{"formula": "Nb3BiLi4O12", "sg": "R3", "xc": "DFT-r2SCAN", "energy of formation [eV per atom]": -2.4}
{"formula": "Ga2Mg3BaGe2O10Cl2", "sg": "P-1", "xc": "DFT-r2SCAN", "energy of formation [eV per atom]": -2.4}
{"formula": "Hf4MoTe4", "sg": "I4/m", "xc": "DFT-r2SCAN", "energy of formation [eV per atom]": -0.7}
{"formula": "Be9Cu2Pt", "sg": "P-4m2", "xc": "DFT-r2SCAN", "energy of formation [eV per atom]": -0.3}
{"formula": "Sr9Sn3O2", "sg": "P-3m1", "xc": "DFT-r2SCAN", "energy of formation [eV per atom]": -1.3}
{"formula": "TaLaO4", "sg": "P21", "xc": "DFT-r2SCAN", "energy of formation [eV per atom]": -3.5}
{"formula": "PrNbO4", "sg": "C2/c", "xc": "DFT-r2SCAN", "energy of formation [eV per atom]": -3.4}
{"formula": "SbB4As3O16", "sg": "P-4", "xc": "DFT-r2SCAN", "energy of formation [eV per atom]": -1.8}
{"formula": "Heusler ScPd2Sn", "sg": "Fm-3m", "xc": "DFT-r2SCAN", "energy of formation [eV per atom]": -0.9}
{"formula": "PtW8Ta", "sg": "P4/nmm", "xc": "DFT-r2SCAN", "energy of formation [eV per atom]": -0.1}
{"formula": "TaScCaSrO6", "sg": "Pc", "xc": "DFT-r2SCAN", "energy of formation [eV per atom]": -3.5}
{"formula": "Ba7Cd2Te8", "sg": "R-3m", "xc": "r2SCAN+rVV10", "energy of formation [eV per atom]": -1.7}
{"formula": "PrMo6Se8", "sg": "R-3", "xc": "DFT-r2SCAN", "energy of formation [eV per atom]": -0.9}
{"formula": "Ga15BiAs16", "sg": "I-43m", "xc": "DFT-r2SCAN", "energy of formation [eV per atom]": -0.4}
{"formula": "CsLi2Sb", "sg": "P-3m1", "xc": "r2SCAN+rVV10", "energy of formation [eV per atom]": -0.6}
{"formula": "Ba3PO2N2H", "sg": "P21/c", "xc": "DFT-r2SCAN", "energy of formation [eV per atom]": -1.8}
{"formula": "BaB4N5H", "sg": "Pnma", "xc": "DFT-r2SCAN", "energy of formation [eV per atom]": -1.2}
{"formula": "Pd3AgO6", "sg": "Cmmm", "xc": "DFT-r2SCAN", "energy of formation [eV per atom]": -0.5}
{"formula": "Hg2Os2Hf3", "sg": "I4/mmm", "xc": "DFT-r2SCAN", "energy of formation [eV per atom]": -0.4}
{"formula": "Tl2Te", "sg": "P63/mmc", "xc": "r2SCAN+rVV10", "energy of formation [eV per atom]": -0.3, "observed": "Tl2Te (C2/c): formation enthalpy = -0.278 eV/atom (298 K)"}
{"formula": "WSiO5", "sg": "C2/c", "xc": "r2SCAN+rVV10", "energy of formation [eV per atom]": -2.6}
{"formula": "AlCu2Sr", "sg": "R-3m", "xc": "DFT-r2SCAN", "energy of formation [eV per atom]": -0.3}
{"formula": "Al7Ti3", "sg": "C2/m", "xc": "DFT-r2SCAN", "energy of formation [eV per atom]": -0.4}
{"formula": "Ca3AgCdAs2Te2", "sg": "R3m", "xc": "DFT-r2SCAN", "energy of formation [eV per atom]": -1.2}
{"formula": "SnIrRh2MgGe", "sg": "Pnma", "xc": "DFT-r2SCAN", "energy of formation [eV per atom]": -0.4}
{"formula": "SnAl4Sb2Te", "sg": "P-42m", "xc": "DFT-r2SCAN", "energy of formation [eV per atom]": -0.2}
{"formula": "Al3Co9Ti4", "sg": "Pm-3m", "xc": "DFT-r2SCAN", "energy of formation [eV per atom]": -0.5}
{"formula": "AlTa2C", "sg": "P-3m1", "xc": "DFT-r2SCAN", "energy of formation [eV per atom]": -0.5}
{"formula": "ScMg2LuCs2Se6", "sg": "P21/c", "xc": "r2SCAN+rVV10", "energy of formation [eV per atom]": -1.8}
{"formula": "V9Mn8Fe2", "sg": "R3", "xc": "DFT-r2SCAN", "energy of formation [eV per atom]": -0.2}
{"formula": "PdSr4O5", "sg": "I4/m", "case": "spin-restricted", "xc": "DFT-r2SCAN", "energy of formation [eV per atom]": -2.3}
{"formula": "MgTi6Ru7", "sg": "R-3", "xc": "DFT-r2SCAN", "energy of formation [eV per atom]": -0.7}